DFT results

With GGA-PBE, we obtain for ordered InP0.2Sb0.8 (space group #160) (-1.5% uniaxial strain along [0001]) an E(ε) − E(0) of 1.654 meV/atom and a σ_uniaxial (tensile > 0) of -1.008 GPa.
With r²SCAN, we obtain for ordered Sr0.5Ba0.5ZrO3 (space group #123) (-0.75% uniaxial strain along [100]) an E(ε) − E(0) of 0.863 meV/atom and a σ_uniaxial (tensile > 0) of -2.323 GPa.
With PET-OMAD-S (machine-learned potential), we obtain for ordered PtGe0.25Si0.75 (space group #6) (-1% biaxial strain in the (001) plane) an E(ε) − E(0) of 2.447 meV/atom and an average in-plane stress (σ_xx + σ_yy)/2 (tensile > 0) of -2.617 GPa.
With SevenNet-0 (machine-learned potential), we obtain for Co5PtFeMn (space group #47) (-3.6% uniaxial strain along [001], other dimensions held) an E(ε) − E(0) of 12.88 meV/atom and a σ_uniaxial (tensile > 0) of -10.33 GPa.